crystal  space group  system  method  remark  result
AlGaBP3  Imm2  -  r²SCAN  -  hole eff. mass (directional harmonic avg.) 0.291 m0
Zn2Si2AsP2Sb  P1  -  r²SCAN  -  hole eff. mass (directional harmonic avg.) 0.207 m0
Be3MgPo4  P-43m  -  GGA-PBEsol  -  hole eff. mass (directional harmonic avg.) 0.193 m0
La2NTeF  C2/m  on the lattice of La2NSeF  GGA-PBEsol  doubtful  hole eff. mass (directional harmonic avg.) 0.673 m0
C8H7ClO2Ru  P-1  -  rVV10  doubtful: the cell isn't fully relaxed  hole eff. mass (directional harmonic avg.) 7.086 m0
GaCd2CuTe4  Pmn2_1  -  r²SCAN  -  hole eff. mass (directional harmonic avg.) 0.220 m0; 50th-percentile optical transition energy 4.170 eV
ErCsO2  R-3m  -  GGA-PBEsol  doubtful  hole eff. mass (directional harmonic avg.) 3.010 m0
Li2MnSiTe4  I-42m  in the MgLi2SiTe4 lattice  HSE  -  hole eff. mass (directional harmonic avg.) 0.413 m0; maximum local spin moment 4.472 Bohr magnetons